Calculated properties

regular Hf atom (as a self-trapping site) near the interface of HfO2/nitrided SiO2 on Si(001), 0.5 Å into the amorphous SiO2 from interface 3, the second interface of SiO2 with HfO2, at a site bonded to 2 N + 3 O, Fermi level at the VBM of Si | hybrid DFT (HSE06) (remark: one site in one model; not checked against measurements) | formation energy from the neutral site as built, charge 0: 0.00 eV